Relaxed structures from a DFT study of W on Mo's site beside an adatom of H in free-standing monolayer 2H-MoTe2

They can include metastable forms and reference structures, such as a clean host or a free molecule. Learned potentials proposed many of the starting structures, and made any amorphous part.

A slab (HMo35Te72W, net moment 1 μB), relaxed in rev-vdW-DF2:
109
Lattice="21.2289 0 0 -10.6145 18.3848 0 0 0 20" pbc="T T F"
Te 7.076 2.048 8.146
Te 5.307 5.11 8.144
Te 8.844 5.109 8.145
Te 0.001 8.173 8.146
Te 3.54 8.172 8.145
Te 7.076 8.173 8.144
Te 10.613 8.172 8.144
Te 14.152 8.174 8.145
Te -5.307 11.238 8.143
Te -1.769 11.238 8.143
Te 1.769 11.237 8.146
Te 12.385 11.235 8.145
Te -3.539 14.302 8.145
Te -5.306 17.367 8.146
Te -1.77 17.367 8.147
Te -0.003 2.049 8.182
Te 3.536 2.047 8.161
Te 10.616 2.046 8.16
Te 14.151 2.046 8.183
Te -1.77 5.107 8.172
Te 1.769 5.105 8.161
Te 12.383 5.107 8.161
Te 15.921 5.111 8.17
Te -3.538 8.172 8.154
Te 5.31 11.24 8.159
Te 8.843 11.239 8.16
Te -7.077 14.301 8.153
Te 0.001 14.303 8.153
Te 3.542 14.305 8.174
Te 7.077 14.303 8.181
Te 10.616 14.297 8.171
Te -8.843 17.364 8.174
Te 1.77 17.367 8.173
Te 17.686 2.027 8.276
Te 5.322 17.379 8.274
Te 8.831 17.37 8.274
W 0.051 0.024 10.015
Mo 3.556 0 9.968
Mo 7.075 0.003 9.955
Mo 10.6 -0.001 9.968
Mo 14.098 0.026 10.016
Mo -1.728 3.102 10.015
Mo 1.772 3.069 9.98
Mo 5.312 3.072 9.958
Mo 8.841 3.071 9.958
Mo 12.378 3.068 9.979
Mo 15.87 3.108 10.014
Mo -3.54 6.142 9.977
Mo 0.004 6.143 9.967
Mo 3.544 6.133 9.958
Mo 7.076 6.131 9.954
Mo 10.608 6.134 9.957
Mo 14.15 6.146 9.967
Mo -5.309 9.2 9.956
Mo -1.767 9.199 9.956
Mo 1.77 9.194 9.954
Mo 5.308 9.19 9.957
Mo 8.844 9.189 9.957
Mo 12.383 9.194 9.954
Mo 3.529 12.249 9.966
Mo 10.627 12.245 9.966
Mo -7.073 12.255 9.956
Mo -3.538 12.259 9.953
Mo -0.003 12.256 9.956
Mo 7.076 12.256 9.978
Mo -8.835 15.311 9.977
Mo -5.304 15.323 9.957
Mo -1.773 15.323 9.957
Mo 1.757 15.318 9.977
Mo 5.304 15.272 10.014
Mo 8.856 15.26 10.013
Mo 17.696 -0.001 10.149
Te 3.556 2.049 11.775
Te 7.076 2.046 11.766
Te 10.596 2.048 11.775
Te 0.032 2.067 11.826
Te 14.116 2.067 11.824
Te 17.685 2.212 11.828
Te 1.781 5.123 11.774
Te 5.311 5.113 11.767
Te 8.841 5.112 11.767
Te 12.372 5.124 11.773
Te -1.754 5.161 11.8
Te 15.904 5.165 11.801
Te -3.538 8.195 11.771
Te 0.004 8.188 11.77
Te 3.539 8.174 11.766
Te 7.076 8.169 11.766
Te 10.614 8.174 11.766
Te 14.149 8.189 11.77
Te -5.303 11.239 11.766
Te -1.772 11.239 11.766
Te 1.759 11.227 11.769
Te 5.301 11.222 11.773
Te 8.852 11.22 11.773
Te 12.396 11.225 11.77
Te -7.058 14.289 11.773
Te -3.538 14.298 11.765
Te -0.018 14.291 11.773
Te 3.503 14.263 11.797
Te 7.078 14.262 11.823
Te 10.653 14.255 11.8
Te 5.162 17.284 11.833
Te 8.991 17.274 11.832
Te -8.787 17.351 11.799
Te -5.292 17.362 11.772
Te -1.784 17.362 11.771
Te 1.715 17.354 11.8
H 7.083 18.377 11.857

A slab (HMo35Te72W, charge -1), relaxed in rev-vdW-DF2:
109
Lattice="21.2289 0 0 -10.6145 18.3848 0 0 0 20" pbc="T T F"
Te -0.016 2.045 7.636
Te 3.536 2.038 7.602
Te 7.074 2.038 7.602
Te 10.609 2.035 7.593
Te 14.142 2.033 7.572
Te 17.701 2.037 7.613
Te -1.772 5.091 7.626
Te 1.761 5.104 7.607
Te 5.301 5.104 7.605
Te 8.843 5.104 7.595
Te 12.387 5.105 7.589
Te 15.925 5.12 7.573
Te -3.532 8.169 7.608
Te -0.007 8.164 7.617
Te 3.532 8.172 7.608
Te 7.073 8.173 7.601
Te 10.616 8.174 7.595
Te 14.156 8.179 7.593
Te -5.304 11.239 7.606
Te -1.769 11.237 7.612
Te 1.766 11.237 7.614
Te 5.304 11.24 7.609
Te 8.845 11.242 7.605
Te 12.386 11.239 7.602
Te -7.078 14.304 7.61
Te -3.539 14.3 7.61
Te -0.001 14.298 7.612
Te 3.541 14.309 7.617
Te 7.076 14.308 7.607
Te 10.618 14.303 7.603
Te -8.851 17.366 7.618
Te -5.313 17.363 7.61
Te -1.771 17.359 7.605
Te 1.774 17.359 7.607
Te 5.32 17.374 7.627
Te 8.836 17.376 7.635
Mo 15.904 3.074 9.344
W 0.002 -0.002 9.447
Mo 3.541 0.003 9.422
Mo 14.147 0.01 9.414
Mo 1.785 3.065 9.411
Mo 5.307 3.058 9.412
Mo 8.846 3.062 9.405
Mo 12.382 3.056 9.392
Mo 0.002 6.123 9.427
Mo 3.533 6.128 9.414
Mo 7.077 6.128 9.407
Mo 10.614 6.128 9.398
Mo 14.158 6.134 9.392
Mo 17.68 6.129 9.414
Mo -5.307 9.195 9.41
Mo -1.772 9.199 9.422
Mo 1.767 9.193 9.421
Mo 5.306 9.193 9.414
Mo 8.846 9.193 9.407
Mo 12.386 9.193 9.406
Mo -7.075 12.258 9.414
Mo -3.538 12.259 9.42
Mo -0.004 12.259 9.423
Mo 3.537 12.259 9.421
Mo 7.075 12.261 9.415
Mo 10.619 12.259 9.412
Mo -5.306 15.32 9.419
Mo -1.771 15.32 9.419
Mo 1.762 15.32 9.422
Mo 5.313 15.321 9.427
Mo 8.853 15.308 9.411
Mo 12.383 15.317 9.422
Mo -3.538 18.383 9.414
Mo -0.003 18.383 9.41
Mo 17.701 0.03 9.464
Mo 19.439 3.042 9.464
Te 3.541 2.044 11.231
Te 7.08 2.044 11.219
Te 10.623 2.045 11.212
Te 14.175 2.06 11.204
Te -1.78 5.115 11.236
Te 1.771 5.099 11.23
Te 5.309 5.105 11.216
Te 8.85 5.107 11.212
Te 12.391 5.103 11.197
Te 15.918 5.078 11.203
Te -3.546 8.167 11.224
Te -0.004 8.17 11.23
Te 3.538 8.169 11.225
Te 7.079 8.169 11.217
Te 10.617 8.166 11.212
Te 14.154 8.162 11.213
Te -5.309 11.232 11.223
Te -1.773 11.238 11.234
Te 1.768 11.236 11.229
Te 5.309 11.236 11.224
Te 8.847 11.234 11.217
Te 12.384 11.231 11.219
Te -7.076 14.296 11.227
Te -3.539 14.3 11.23
Te -0.004 14.301 11.233
Te 3.537 14.303 11.23
Te 7.085 14.302 11.23
Te 10.615 14.297 11.231
Te -8.833 17.357 11.241
Te -5.305 17.365 11.227
Te -1.767 17.367 11.223
Te 1.769 17.372 11.223
Te 5.295 17.369 11.235
Te 0.002 2.041 11.26
Te 8.848 17.363 11.261
Te 17.751 2.008 11.356
H 19.171 1.187 12.428
